DFT results

* Cs2ScAlTe4 [C2], +3% biaxial strain in the (001) plane: DD-r2SCANH calculated lowest direct band-gap energy E_dir 3.813 eV
* CaAgSiGe2 [I4mm]: DFT-PBEsol minimum optical phonon frequency ω_min at the Γ point (imaginary modes negative) 81.48 cm-1, basal-plane ρe-ph at room temperature 19.68 μΩ·cm, phonon contribution to the c-axis resistivity at room temperature 117.9 μΩ·cm, electron-phonon coupling strength λ 0.751, electron mean free path λ (300 K) 7.839 nm